Simulation summary

formula; space group; case; theory; remark; result
the gas-phase dissociation GaMe(NHtBu)⁺ → Ga(NHtBu)⁺ + CH3; -; -; ωB97M-V//ωB97X-D3(BJ); not checked against measurements; ΔE_diss(0 K) 2.91 eV
bare Si(100), with buckled dimers (p(2×2)); -; one impact of a neutral 12 eV He atom, incident along the normal, aimed at a point 0.1 Å from the middle of the widest gap between the top atoms, on a line that passes 2.00 Å from Si 1.4 Å below the top and 0.10 Å from Si 2.7 Å below the top, slab at 0 K, depths below the host's highest atom, negative above it; r²SCAN molecular dynamics; one trajectory, not a mean; "kinetic energy of the target slab 19.4 fs into the simulation 3.28 eV; kinetic energy of the target slab 23 fs into the simulation 2.84 eV; kinetic energy of the target slab 26.4 fs into the simulation 2.22 eV; kinetic energy of the target slab 29.8 fs into the simulation 1.79 eV; kinetic energy of the target slab 33.2 fs into the simulation 1.58 eV; kinetic energy of the target slab 36.5 fs into the simulation 1.51 eV"
SF4 adsorbed on bare Ge(100), with buckled dimers (p(2×2)); -; coverage 0.78 per nm², reacted: split into SF2 (on Ge) and 2 × F (on Ge), 2 S-F bonds opened; ωB97M-V//r²SCAN+rVV10; "the same calculation in r2SCAN+rVV10 missed its lab check; other products may be lower"; adsorption energy of the reacted state relative to the gas-phase molecule (negative if exothermic) -3.12 eV
gaseous IrF5; -; name: iridium pentafluoride; ωB97M-V//ωB97X-D3(BJ); -; relative electronic energy of the quintet state (triplet = 0) 0.30 eV
Pt(CH3)2* dissociation to Pt(CH2)(CH3)* + H* on Si-terminated PtSi(011) (cell axes ordered b < a < c); -; -; r²SCAN+rVV10//rev-vdW-DF2; "this method puts whole depositions too far uphill; a pose with a barely broken bond is lower"; ΔE of reaction with adsorbates at infinite separation -0.15 eV
polar Pca2₁ Hf0.5Zr0.5O2 containing Mg on 3.12% of cation sites together with compensating O-site vacancies on 1.56% of O sites; -; (001) film at -2% biaxial strain, one quasi-random Zr16Hf15MgO63 cell, uniform polarization reversal with the polar and spacer layers swapping roles; DFT-LDA; "the same calculation in r2SCAN+rVV10 missed its lab check; real films switch at far lower fields"; "homogeneous-switching coercive field from the path's steepest slope, forward 10.2 MV/cm; intrinsic coercive field from the maximum slope of the switching path, backward 9.1 MV/cm"
O vacancy near the amorphous SiO2/amorphous InGaZnO4 interface; -; 3.1 Å into the amorphous InGaZnO4 from interface 2, total charge 0, reaction: the O vacancy + H2 → 2 H on its cations; HISS; "one path at one site in one model; an end point may not be fully relaxed; the path dips below its start; the path dips below its end; the reactants have a lower arrangement; not checked against measurements"; reaction energy -1.18 eV
Al3Sc (scandium trialuminide); Pm-3m, No. 221; unsupported (111) film with a thickness of 0.24 nm, made, 1 atomic layer; r2SCAN meta-GGA; -; electronic density of states at the Fermi energy, N(E_F) 0.867 states/(eV atom)